{"formula": "tetragonal B2IrLaRu (100) surface", "sg": "I-4m2", "case": "5.9 Å film", "xc": "r2SCAN meta-GGA", "electron work function [eV]": 4.06}
{"formula": "trigonal Pt2RuSc3 (10-10) surface", "sg": "P-3m1", "case": "15.8 Å film", "xc": "GGA-PBEsol", "electron work function [eV]": 3.63}
{"formula": "La5P4As", "case": "(001) film, about 11 Å thick ({110} on the underlying cubic axes), with Ce for the outermost La", "xc": "r2SCAN meta-GGA", "electron work function [eV]": 3.38}
{"formula": "Ag2Cl6Hf", "case": "Pb_{Ag} center in a sheet, 1 in 8", "xc": "BEEF-vdW", "electron work function [eV]": 4.21}